DFT results

At the r²SCAN level, ordered W0.5Mo0.5O3 (Cmm2, no. 35) (-1.5% uniaxial strain along [001]) shows an E(ε) − E(0) of 0.973 meV atom⁻¹ and a uniaxial normal stress (compression negative) of -1.241 GPa.
According to optB88-vdW, NaCl-type scandium monobismuthide has a V/N of 27.2 A^3/atom.
At the PET-OMat-S (machine-learned potential) level, ordered PbSi0.5Ge1.5 (P3m1, no. 156) (+2% biaxial strain in the (0001) plane) shows an E(ε) − E(0) of 6.487 meV atom⁻¹ and an average in-plane normal stress (+ tensile, − compressive) of 1.713 GPa.
According to revTPSS, TiPbO2Se (Pmm2, no. 25) has a V/N of 17.7 A^3/atom.
At the PET-OMAD-S (machine-learned potential) level, AlGaPSb (P2221, no. 17) shows an energy per atom referenced to the Pmm2 atomic arrangement of -0.446 meV atom⁻¹.
At the PBE level, ZrHfSr2O6 (Amm2, no. 38) (at 4 GPa) shows a V/N of 14.0 A^3/atom.
At the PBE level, BaSi2 (P6/mmm) shows a calculated band gap E_g of 0.00 eV. As measured, BaSi2 (phase not stated) has a band gap of 1.3 eV (indirect, approximate).
At the PBE+SOC level, GaInPSb (R3m, no. 160) shows an electronic DOS in a window of about ±0.2 eV centered on the Fermi energy of 0.132 states/eV per atom.